First-principles data

Sr5Pd2Bi5 (space group C2/m)
functional: r²SCAN+rVV10
formation energy from the elements: -0.92 eV per atom

Tl2Ac2ZrSe6 (space group C2/m)
functional: r²SCAN+rVV10
formation energy from the elements: -1.57 eV per atom

La4FeSb2S10 (space group Pbcm)
functional: r²SCAN
formation energy from the elements: -1.64 eV per atom

MgNbNi2Sn2 (space group R3m)
functional: r²SCAN
formation energy from the elements: -0.30 eV per atom

YNbFe2 (space group P4/mmm)
functional: r²SCAN
formation energy from the elements: 0.18 eV per atom

Pb4InSb3O13 (space group R3m)
functional: r²SCAN
formation energy from the elements: -1.57 eV per atom

Yb2Cu(SO4)2(TeO3)2 (space group P-1)
functional: r²SCAN+U
formation energy from the elements: -1.97 eV per atom

Ca5Mg (space group P4/mmm)
functional: r²SCAN
formation energy from the elements: -0.02 eV per atom